Compound	Symmetry	Functional	Remark	Total magnetic moment per atom [μB per atom]
Pb4Lu2O7	Iba2	r2SCANh	-	0.00
Li7MgCu4Ge3Si	P-43m	r2SCAN+rVV10	-	0.00
K2Mn2VO4(AsO4)	R3	r2SCAN+U	-	0.00
SrLaC4	I41/amd	revTPSS	-	0.00
Ca4ZnSi7	P3m1	r2SCAN	-	0.00
Mo10Re3Al	P4/mmm	r2SCAN	-	0.00
SmMnGa	Pnma	r2SCAN	4f moments left out	0.00
A15 Mo	-	r2SCAN	-	0.00
TlCu2SbS4	Ama2	HSE06	-	0.00
CdZnSn2GeTe5	R3m	r2SCAN	-	0.00
MoReAl2Si2	P4mm	r2SCAN	-	0.00
NbS2	P63mc	rev-vdW-DF2	-	0.00
Ba2Pt2Au	Cmce	r2SCAN	-	0.00
(B3P4H16)(BF4)	Cm	r2SCAN+rVV10	-	0.00
B-V2O5	C2/c	r2SCAN+U	-	0.00
PbSe	R-3m	rev-vdW-DF2	-	0.00
Tl2HgS2	P-1	r2SCAN	-	0.00
BaLaNbVO6	I-4	r2SCAN	-	0.00
AgCu2Cd2V3O12	I41/a	r2SCAN	the magnetic order is undecided	0.00
Ta3Au4Cd3	P4/mmm	PBEsol	-	0.00
PaH	Fm-3m	PBEsol	-	0.00
Y2Th2N3	R-3m	r2SCAN	-	0.00
MgPo	P63/mmc	r2SCAN+rVV10	-	0.00
CsTiO(NO3)3	P21	r2SCAN+rVV10	-	0.00
ZrWO4	I41/amd	r2SCAN+U	-	0.33
Sc17Ti18N36	I-4m2	r2SCAN	-	0.00
TiTa3W9Ru2	I4mm	r2SCAN	-	0.00
TiVC2	Pmmn	r2SCAN	-	0.00
La4In2O9	P21/c	r2SCAN	-	0.00
LiMgP7	P213	r2SCAN+rVV10	-	0.00
Hf2Ir5Be2Al	P4/mbm	r2SCAN	-	0.00
Ca2Tm6CP6	Fm-3m	r2SCAN	4f moments left out	0.00